First-principles data

We ran PBE+D3(BJ) on Al6Ga2N7Si (space group Pm) (far pair) (remark: doubtful: the moment doesn't fit the electron count, so bands are partly filled on this k-mesh) and found that its total spin moment per cell is 0.735 μ_B and its maximum local spin moment is 0.133 μ_B. When an As-on-C substitution (AsC) in BaCClNS (space group P21/m) (12.5% As) is calculated with DFT-PBE, the total spin moment per cell is 1 μ_B and the maximum local spin moment is 0.201 μ_B. We ran mBJ on Si substituting for P (site 5 of 5) in LiP5 (space group Pna21) (1 in 20) and found that its total spin moment per cell is 1 μ_B and its maximum local spin moment is 0.222 μ_B. We ran DFT-PBEsol on a neutral Ni vacancy (14-fold site) in Ni20B6Sn3 (space group Fm-3m) (29-atom cell) (remark: doubtful) and found that its total spin moment per cell is 0.001 μ_B. We ran DFT-PBEsol on a Ge-on-Ga substitution (GeGa) (site 2 of 3) in AlGa3O6 (space group R3) (16.7% Ge) (remark: doubtful) and found that its total spin moment per cell is 0.440 μ_B and its maximum local spin moment is 0.096 μ_B. We ran AM05 on a neutral vacancy on the Ba sublattice (VBa) in BaZrO3 (barium zirconium oxide) (space group P4/mmm) (under +1.5% of biaxial strain in the (001) plane, 30-atom cell) (remark: doubtful: the moment doesn't fit the electron count, so bands are partly filled on this k-mesh) and found that its total spin moment per cell is 1.869 μ_B and its maximum local spin moment is 0.132 μ_B. When a S-on-Cl substitution (SCl) in tetragonal lanthanum oxide chloride (1 in 16) is calculated with r²SCAN+D3(BJ)-ATM, the total spin moment per cell is 1 μ_B and the maximum local spin moment is 0.667 μ_B. When Sb substituting for Se (next to 3 Hg and 1 Zn) in HgZnSe2 (space group P3m1) (1 in 16) is calculated with vdW-DF-C09 (remark: doubtful: the moment doesn't fit the electron count, so bands are partly filled on this k-mesh), the total spin moment per cell is 0.667 μ_B and the maximum local spin moment is 0.220 μ_B. We ran r²SCAN+rVV10 on a Mg-on-Al substitution (MgAl) (site 2 of 4) in kyanite (Al2O5Si) (1 in 8) and found that its total spin moment per cell is 0.983 μ_B and its maximum local spin moment is 0.118 μ_B. We ran DFT (LDA) on Cl substituting for S (site 1 of 2) in Ga2SeS (space group R3m) (1 in 8) (remark: doubtful: the moment doesn't fit the electron count, so bands are partly filled on this k-mesh) and found that its total spin moment per cell is 0.630 μ_B and its maximum local spin moment is 0.127 μ_B. When P substituting for S in rock-salt CaS (space group Fm-3m) (12.5% P) is calculated with DFT-PBE, the total spin moment per cell is 0.906 μ_B and the maximum local spin moment is 0.419 μ_B. When a N-on-O substitution (NO) (site 2 of 6) in Hf3O8Zr (space group Pmm2) (12.5% N) is calculated with AM05 (remark: doubtful: the moment doesn't fit the electron count, so bands are partly filled on this k-mesh), the total spin moment per cell is 0.624 μ_B and the maximum local spin moment is 0.316 μ_B. When a N-on-O substitution (NO) (site 3 of 3) in SrHfO3 (strontium hafnium oxide) (space group Cmcm) (8.33% N) is calculated with DFT-PBEsol, the total spin moment per cell is 0.999 μ_B and the maximum local spin moment is 0.461 μ_B. We ran DFT-PBEsol on a neutral vacancy on the Se sublattice (VSe) in SeSr3Te2 (space group P-6m2) (24-atom cell) (remark: doubtful) and found that its total spin moment per cell is 0.170 μ_B and its maximum local spin moment is 0.003 μ_B. We ran DFT-HSE06 on a Cu-on-Cd substitution (CuCd) in CdHgSTe (space group R3m) (1 in 7) (remark: doubtful) and found that its total spin moment per cell is 2.994 μ_B. We ran DFT-PBE on a neutral Na vacancy in NaTlO2 (space group R-3m) (28-atom cell) and found that its total spin moment per cell is 0.999 μ_B and its maximum local spin moment is 0.078 μ_B. We ran DFT (LDA) on a Nb-on-Sn substitution (NbSn) in PtS2Se2Sn (space group P3m1) (1 in 4) (remark: doubtful: the moment doesn't fit the electron count, so bands are partly filled on this k-mesh) and found that its total spin moment per cell is 0.539 μ_B and its maximum local spin moment is 0.166 μ_B. When a neutral vacancy on the Al sublattice (VAl) (site 2 of 2) in Al2Se3 (dialuminum triselenide) (space group Cc) (30-atom cell) is calculated with DFT-PBEsol, the total spin moment per cell is 1 μ_B and the maximum local spin moment is 0.155 μ_B. We ran DFT-PBE on a Ga-on-Ge substitution (GaGe) in Ge3In4O14Si (space group R-3m) (1 in 6) and found that its total spin moment per cell is 0.999 μ_B and its maximum local spin moment is 0.070 μ_B. We ran DFT-PBEsol on I substituting for Se in MnSe (space group C2/m) (under +2% of biaxial strain in the (11-20) plane, 1 in 18) (remark: doubtful) and found that its total spin moment per cell is 0.000 μ_B and its maximum local spin moment is 4.083 μ_B. We ran DFT-r2SCAN on a neutral vacancy on the Mg sublattice (VMg) in dolomite (C2CaMgO6) (40-atom cell) and found that its total spin moment per cell is 2 μ_B and its maximum local spin moment is 0.155 μ_B. We ran PBE+D3 on a Bi-on-Si substitution (BiSi) (site 2 of 2) in GeO8Si3 (space group Cmmm) (1 in 6) (remark: doubtful: the moment doesn't fit the electron count, so bands are partly filled on this k-mesh) and found that its total spin moment per cell is 0.749 μ_B and its maximum local spin moment is 0.134 μ_B. We ran DFT-HSE06 on an In-on-Pb substitution (InPb) (site 3 of 3) in O9Pb3Ti2Zr (space group P4mm) (1 in 6) (remark: doubtful) and found that its total spin moment per cell is 0.500 μ_B and its maximum local spin moment is 0.112 μ_B. When an Au-on-Pt substitution (AuPt) (6-fold site) in KPt2Se3 (space group R-3m) (1 in 8) is calculated with DFT-PBE (remark: doubtful), the total spin moment per cell is 1 μ_B and the maximum local spin moment is 0.182 μ_B.